Simulation summary

r2SCAN meta-GGA gives Co8Ir (No. 139) an Ir magnetic moment of 0.83 Bohr magnetons.
r2SCAN+U gives Ag3MnBr2F6 (C2/m) a Mn magnetic moment of 2.52 Bohr magnetons and a Br magnetic moment of -0.11 Bohr magnetons.
r2SCAN+U+rVV10 gives KAgMoCl6 (P-31c) an Ag magnetic moment of -0.04 Bohr magnetons and a Mo magnetic moment of 1.54 Bohr magnetons.
r2SCAN meta-GGA gives MoFeNi6 (No. 123) a Mo magnetic moment of 0.40 Bohr magnetons and a Fe magnetic moment of 3.28 Bohr magnetons.